{"compound": "clean (111) facet of Cu", "system": "reaction [C6H6N]* + Ru(EtCp)(dmpd) → dmpd* + [C6H6N]Ru(EtCp) (Ru(EtCp)(dmpd) = (2,4-dimethylpentadienyl)(ethylcyclopentadienyl)ruthenium) at a full inhibitor layer of aniline (bound by aniline → C6H6N* + ½ H2; 5.4 per nm²), less one molecule per cell,, cell footprint 1.48 nm²", "method": "optB88-vdW//r²SCAN+rVV10", "remark": "not checked against measurements; a surface atom is drawn up, over an unknown barrier", "reaction energy to the fully separated products, referenced to the separated reactants [eV]": 3.83}
{"compound": "clean NiSi(010) facet (space group No. 62 in the Pnma setting, shortest lattice vector b)", "system": "MoCl5 adsorbed on a full inhibitor layer of (dimethylamino)trimethylsilane (bound by SiMe3(NMe2) → SiC5H14N* + ½ H2; 0.9 per nm²), cell footprint 1.13 nm²", "method": "transition-state theory on rev-vdW-DF2//r²SCAN+rVV10", "remark": "not checked against measurements; the slab has a lower form; with estimated vibrations", "Arrhenius activation energy of molecular desorption at 400 °C [eV]": 3.21, "log10 of the rate constant for non-dissociative desorption in s⁻¹ at 250 °C": -13.4, "log10 of the rate constant for non-dissociative desorption in s⁻¹ at 400 °C": -6.5, "log10 of the rate constant for non-dissociative desorption in s⁻¹ at 550 °C": -2.2}
{"compound": "OH-terminated amorphous HfO2 (6.7 OH nm⁻²)", "system": "reaction O-H* + ZnEt2 → O-ZnEt* + C2H6 (ZnEt2 = diethylzinc), 10 Pa gas pressure, 1.19 nm² cell", "method": "transition-state theory on optB88-vdW//r²SCAN+rVV10", "remark": "r2SCAN+rVV10 missed its lab check on sticking probabilities; one patch of a glass that a learned potential made", "Arrhenius activation energy referenced to the adsorbed state at 250 °C [eV]": 0.60, "log10 of the first-order rate constant for reaction of the adsorbed species, in s⁻¹, at 250 °C": 6.2, "log10(k_rev/s⁻¹) at 250 °C": -3.5, "lg of the reactive collision probability at the surface at 250 °C": -2.2}
{"compound": "amorphous MoO3 with 4.1 OH/nm² (model of the native oxide on Mo)", "system": "tetrakis(dimethylamido)hafnium adsorbed on a full inhibitor layer of bis(dimethylamino)dimethylsilane (bound by SiMe2(NMe2)2 + H* → SiC4H12N* + C2H7N; 2.0 per nm²), 10 Pa gas pressure, 1.46 nm² cell", "method": "transition-state theory on optB88-vdW//r²SCAN+rVV10", "remark": "not checked against measurements; one patch of a glass that a learned potential made; with estimated vibrations", "log10(equilibrium coverage) of the molecularly adsorbed species at 250 °C, as a fraction of sites and with reactions neglected": -3.5}
{"compound": "bare W(110)", "system": "reaction Y(MeCp)3 → C18H20Y* + H* (by C-H scission; Y(MeCp)3 = tris(methylcyclopentadienyl)yttrium), 1.13 nm² cell", "method": "r²SCAN+rVV10", "remark": "not checked against measurements", "annealed-surface reaction energy, separated reactants to adsorbed products [eV]": -5.24}
{"compound": "wurtzite CoO(0001) with 5.7 bridging OH per nm² (a model of cobalt's native oxide)", "system": "reaction O-[C3H9Si]* + Ru(EtCp)2 → O-Ru(EtCp)* + [C3H9Si]EtCp (Ru(EtCp)2 = bis(ethylcyclopentadienyl)ruthenium) at a full inhibitor layer of (dimethylamino)trimethylsilane (bound by SiMe3(NMe2) + H* → SiC3H9* + C2H7N; 2.8 per nm²), less one molecule per cell,, 1.40 nm² cell, gas at 10 Pa", "method": "transition-state theory on rev-vdW-DF2//r²SCAN+rVV10", "remark": "not checked against measurements; a higher saddle may lie on the way; from a constrained structure, not a true saddle; this method nearly closes the oxide's gap; with estimated vibrations", "log₁₀ of the net reaction rate per surface site (s⁻¹) at 150 °C, side reactions ignored": -37.1, "log₁₀ of the net reaction rate per surface site (s⁻¹) at 250 °C, side reactions ignored": -30.4, "log₁₀ of the net reaction rate per surface site (s⁻¹) at 350 °C, side reactions ignored": -25.8}
{"compound": "clean (110) facet of Mo", "system": "reaction [C6H13S]* + MoO2Cl2 → Cl* + [C6H13S]MoO2Cl* at a full inhibitor layer of hexanethiol (bound by HexSH → C6H13S* + ½ H2; 5.9 per nm²), 10 Pa gas pressure, 1.54 nm² cell", "method": "transition-state theory on optB88-vdW//r²SCAN+rVV10", "remark": "not checked against measurements; from a constrained structure, not a true saddle; other bonds change too; the top may be a constrained point on the way into the layer; with estimated vibrations", "log₁₀ of the net reaction rate per surface site (s⁻¹) at 250 °C, side reactions ignored": -20.3, "log₁₀ of the net reaction rate per surface site (s⁻¹) at 400 °C, side reactions ignored": -15.9, "log₁₀ of the net reaction rate per surface site (s⁻¹) at 550 °C, side reactions ignored": -13.0}
{"compound": "amorphous Si3N4 surface with 4.3 NH2 nm⁻² and 4.3 NH nm⁻²", "system": "HfCl4 adsorbed on a full inhibitor layer of phenol (bound by phenol → C6H5O* + H*; 1.7 per nm²), less one molecule per cell,, cell footprint 1.16 nm²", "method": "transition-state theory on optB88-vdW//r²SCAN+rVV10", "remark": "not checked against measurements; one patch of a glass that a learned potential made; the slab has a lower form; with estimated vibrations", "Arrhenius activation energy of molecular desorption at 250 °C [eV]": 2.00, "log10 of the rate constant for non-dissociative desorption in s⁻¹ at 150 °C": -5.0, "log10 of the rate constant for non-dissociative desorption in s⁻¹ at 250 °C": -0.4, "log10 of the rate constant for non-dissociative desorption in s⁻¹ at 350 °C": 2.6}